crystal; symmetry; functional; bulk modulus B [GPa]
tetragonal BaMgAlSn2; I-4m2; r²SCAN; 42
monoclinic Y4CoZn; C2/c; r²SCAN; 50
cubic ScZr3O; Pm-3m; r²SCAN; 120
tetragonal HfTaGa6; P4/mmm; r²SCAN; 128
orthorhombic AgPtAuO4; Imma; r²SCAN; 121
tetragonal Ni5InAl4; P4/mmm; r²SCAN; 166
rhombohedral Bi2MgZrO6; R3; r²SCAN; 85
monoclinic CaLa2CoO6; P21/c; r²SCAN+U; 146
tetragonal PtSn5Se4; I4/mmm; r²SCAN+rVV10; 62
cubic Sr3Pd4Ga4; I-43m; r²SCAN; 76
tetragonal Pd5HgAs; P4/mmm; r²SCAN; 155
tetragonal Fr2NbOCl5; I4mm; r²SCAN+rVV10; 15
orthorhombic TiMo3Mn2B4; Amm2; r²SCAN; 249
tetragonal NbPt8; I4/mmm; r²SCAN; 270
rhombohedral Sc4RhZnGa2; R-3m; r²SCAN; 98
tetragonal BaSr3Pt; I4mm; r²SCAN+rVV10; 17
monoclinic NbWTe4; Cm; r²SCAN+rVV10; 48
rhombohedral scandium carbodiimide; R-3c; r²SCAN; 88
tetragonal ScNi2Zn4; I4/mmm; r²SCAN; 129
La2Sn5; Cmmm; r²SCAN; 55
tetragonal Na2MnGe2Se6; I4/mcm; r²SCAN+rVV10; 22
monoclinic CsInSb; C2/m; r²SCAN+rVV10; 23
Sc2Mn2Sn2C; C2/m; r²SCAN; 80
rhombohedral Sc3TaAl8; R3m; r²SCAN; 110